DFT results

When Bi_Cu at the (111) intrinsic stacking fault in Cu (space group Fm-3m) is calculated with DFT (r2SCAN) (remark: this method missed its lab check), the change in fault energy per 1% of sites, estimated for a dilute random solid solution is -9.7 mJ/m².